Calculated properties

Crystal & Symmetry & Method & Remark & Average electron effective mass [m_e] \\
\hline
NaIn2Br3 & Immm, No. 71 & DFT-LDA & - & 0.41 \\
NaCaMgInBr6 & R3, No. 146 & GGA-PBEsol & - & 0.72 \\
CdZn3S3Se & R3m, No. 160 & DFT-LDA & - & 0.13 \\
GaSb4As5 & Cm, No. 8 & AM05 & - & 0.39 \\
AlGa3O4F4 & P3m1, No. 156 & rVV10 & - & 0.32 \\
Sn3GeRuP4 & P1, No. 1 & r²SCAN & doubtful & 0.23 \\
HfPt2O6 & P-31m, No. 162 & TASK & doubtful & 0.84 \\
Cs2Li2TiTe4 & C222 & HSE & - & 1.57 \\
Na2ZnSiS2Se2 & Fmm2, No. 42 & r²SCAN-L & - & 0.25 \\
Mg4SiGeO8 & P3m1 & GGA-PBEsol & - & 0.41 \\
InSeF & C2/m & HSE06+D3(BJ) & - & 0.24 \\
BaSrW2O8 & I-4, No. 82 & GGA-PBEsol & doubtful & 1.87 \\
Ba2Mg3O5 & Immm, No. 71 & GGA-PBEsol & - & 0.45 \\
CdBeZn2S4 & R3m & r²SCAN & - & 0.22 \\
K2ScSbTe4 & P2/m, No. 10 & DFT-LDA & - & 0.20 \\
Cd3Hg3Se2S4 & Cm, No. 8 & MS1 & - & 0.05 \\